quartz (silicon dioxide) in P3_121, -2.4% biaxial strain in the (0001) plane by PET-OMAD-S (machine-learned potential) => strain-induced change in total energy 3.814 meV/atom, half-trace of the in-plane stress tensor (compression negative) -2.033 GPa
wurtzite silicon carbide, +1.5% biaxial strain in the (10-10) plane by Tersoff (force field) => strain-induced change in total energy 7.697 meV/atom, half-trace of the in-plane stress tensor (compression negative) 7.755 GPa
face-centered tetragonal indium, +2% uniaxial strain along [100] by AM05 (remark: doubtful) => strain-induced change in total energy -0.842 meV/atom
beta-magnesium silicide, -1.6% biaxial strain in the (001) plane by r2SCAN+D3(BJ) => strain-induced change in total energy 5.189 meV/atom, half-trace of the in-plane stress tensor (compression negative) -2.496 GPa
AlBP2 in P3m1, -3% uniaxial strain along [1-100] by r²SCAN => strain-induced change in total energy 9.159 meV/atom, σ (uniaxial, tension positive) -6.144 GPa
zinc blende ZnO, +3% biaxial strain in the (111) plane by PET-OMAD-S (machine-learned potential) => strain-induced change in total energy 15.31 meV/atom, half-trace of the in-plane stress tensor (compression negative) 6.882 GPa
InAl2BN4 in P-42m, +2% uniaxial strain along [001], other dimensions held by PET-MAD-S 1.6 (machine-learned potential) => strain-induced change in total energy 4.051 meV/atom, σ (uniaxial, tension positive) 6.322 GPa
half-Heusler titanium cobalt antimonide, +2.4% biaxial strain in the (001) plane by rVV10 => strain-induced change in total energy 15.46 meV/atom, half-trace of the in-plane stress tensor (compression negative) 5.995 GPa
gallium(III) arsenide, -1.2% biaxial strain in the (001) plane by Tersoff (force field) => strain-induced change in total energy 2.812 meV/atom, half-trace of the in-plane stress tensor (compression negative) -1.692 GPa
boron nitride in P-6m2, -3% biaxial strain in the (0001) plane by optB88-vdW => strain-induced change in total energy 58.96 meV/atom, half-trace of the in-plane stress tensor (compression negative) -37.56 GPa
zinc-blende AlP in F-43m, -1.6% biaxial strain in the (110) plane by PET-OMAD-S (machine-learned potential) => strain-induced change in total energy 5.343 meV/atom, half-trace of the in-plane stress tensor (compression negative) -2.628 GPa
alpha-lithia, +2.4% biaxial strain in the (111) plane by GGA-PBEsol => strain-induced change in total energy 4.242 meV/atom, half-trace of the in-plane stress tensor (compression negative) 3.948 GPa